- InSb (space group F-43m), under (111)[-1-12] shear, all other stress components relaxed: r2SCAN meta-GGA true stress in shear at 1.4% strain 0.25 GPa, true stress in shear at 3.5% strain 0.66 GPa, true stress in shear at 7% strain 1.38 GPa, true stress in shear at 10.5% strain 2.13 GPa, true stress in shear at 14% strain 2.86 GPa, true stress in shear at 17.5% strain 3.56 GPa
- α-Al2O3 (space group R-3c), C at the Al position, net magnetization 1 μB (q = -2), 2 μB (q = -3): DD-r2SCAN (remark: one charge is never the lowest (negative U); the spin is unsure; such values missed their lab check) relaxation energy in charge state -2, from the equilibrium geometry of charge state -3 1.64 eV, Huang–Rhys factor S for relaxation in charge state -2 from the geometry of charge state -3 28, ħω_eff, charge state q = -2, along the -2/-3 configuration coordinate 52 meV, relaxation energy in charge state -3, from the equilibrium geometry of charge state -2 2.03 eV, Huang–Rhys factor S for relaxation in charge state -3 from the geometry of charge state -2 26, ħω_eff, charge state q = -3, along the -2/-3 configuration coordinate 74 meV